Simulation summary

Q: What does vdW-DF2 give for K2NiF4-type Ba2ZrO4 (shear strain of +3% between the [001] and [100] directions) (remark: doubtful)?
A: The conduction-band effective mass is 0.61 mₑ.

Task: estimate the GFN1-xTB (tight binding) result for α-Si3N4 in P31c, trigonal.
Answer: conduction-band effective mass 0.89 mₑ
As measured, Si3N4 (amorphous) has an electron mass of 0.5 m_e (film, approximate value).

Task: estimate the HSE12 result for C26H12Se8 in P-1, triclinic (cell parameters taken from C26H12S8).
Answer: conduction-band effective mass 2.36 mₑ

Task: estimate the PBEsol result for BeMgGe2P4 in I-4, tetragonal (remark: doubtful).
Answer: conduction-band effective mass 0.41 mₑ

Task: estimate the OFR2 result for C26H8I2F14N2O4 in P-1, triclinic.
Answer: conduction-band effective mass 3.48 mₑ

Task: estimate the r2SCAN result for KHTeO3 in P-1, triclinic.
Answer: conduction-band effective mass 1.09 mₑ

Q: What does sX-LDA give for CsLiTeSe in P3m1, trigonal?
A: The conduction-band effective mass is 0.35 mₑ.

Task: estimate the rVV10 result for KLiPb2S3 in Cm, monoclinic.
Answer: conduction-band effective mass 0.62 mₑ

Q: What does rVV10 give for C4H9NO4Se in Pc, monoclinic (at 1.5 GPa) (remark: doubtful)?
A: The conduction-band effective mass is 1.96 mₑ.

Task: estimate the SCAN result for tetragonal CaTiO3 (-2.25% uniaxial strain parallel to [001]) (remark: doubtful).
Answer: conduction-band effective mass 0.78 mₑ

Task: estimate the PBEsol result for Zr3TiO8 in P-43m, cubic (+1.2% equibiaxial strain in (001)) (remark: doubtful: two programs disagree under PBEsol).
Answer: conduction-band effective mass 2.49 mₑ

Task: estimate the r2SCAN result for fcc Ar in Fm-3m, cubic (at 3 GPa).
Answer: conduction-band effective mass 0.50 mₑ
In experiments on Ar (solid, Fm-3m) at ambient pressure, the electron mass is 0.45 m_e (from Wannier series of methyl iodide impurity, impurity absorption spectra).

Q: What does GLLB-SC give for SbNO in Cc, monoclinic?
A: The conduction-band effective mass is 0.56 mₑ.

Task: estimate the HSE06 result for SnSe in P2_1/m, monoclinic (-3% uniaxial strain parallel to [100]).
Answer: conduction-band effective mass 0.21 mₑ

Task: estimate the LDA result for NaSc2BiO6 in R3, rhombohedral.
Answer: conduction-band effective mass 0.67 mₑ

Q: What does PBEsol+D3(BJ) give for thortveitite-type In2Ge2O7 in C2/m?
A: The conduction-band effective mass is 0.24 mₑ.

Q: What does r2SCAN give for Mg3Se2Te in P3m1, trigonal?
A: The conduction-band effective mass is 0.22 mₑ.

Q: What does PBEsol give for In3GaTa4O16 in C2, monoclinic (cell parameters taken from In3GaV4O16) (remark: doubtful)?
A: The conduction-band effective mass is 1.01 mₑ.

Q: What does r2SCAN give for CsLiO2 in C2/c, monoclinic (remark: doubtful)?
A: The conduction-band effective mass is 1.64 mₑ.

Q: What does rev-vdW-DF2 give for PbC2O4 in C2/c, monoclinic (+0.8% equibiaxial strain in (010)) (remark: doubtful)?
A: The conduction-band effective mass is 2.80 mₑ.

Q: What does LDA give for C9H4Cl3IO in P-1, triclinic (at 3 GPa) (remark: doubtful)?
A: The conduction-band effective mass is 2.11 mₑ.

Task: estimate the r2SCAN result for HfSi3S8 in C2/m, monoclinic.
Answer: conduction-band effective mass 0.40 mₑ

Task: estimate the HLE16 result for Ga6S2OSe6 in Imm2.
Answer: conduction-band effective mass 0.35 mₑ

Q: What does AK13 give for Ga2AlB2As5 in Cm, monoclinic (remark: doubtful)?
A: The conduction-band effective mass is 0.28 mₑ.